Simulation summary

r2SCAN+U predicts that CuCdVO4 (Cmcm, No. 63) has a D_calc of 5.50 g cm⁻³ and an energy relative to competing phases of 15 meV per atom.
r2SCAN meta-GGA gives ScGa (Pm-3m, No. 221) a D_calc of 5.11 g cm⁻³, an energy relative to competing phases of 52 meV per atom, an E_coh of 4.07 eV/atom and a DOS at EF of 0.39 per eV per atom.